Simulation summary

Crystal, Space group, Case, Functional, Remark, Substitution energy [eV]
TlKTe2, I4/mcm, "thallium-site tin (Sn_Tl), 1 out of 8", hybrid DFT (HSE06), doubtful, -0.06
Al4PAsSb2, P3m1, "aluminum-site gallium (Ga_Al) (next to 1 As and 3 Sb), 1 out of 36", hybrid DFT (HSE06), doubtful: it includes the strain energy of another functional's geometry, 0.13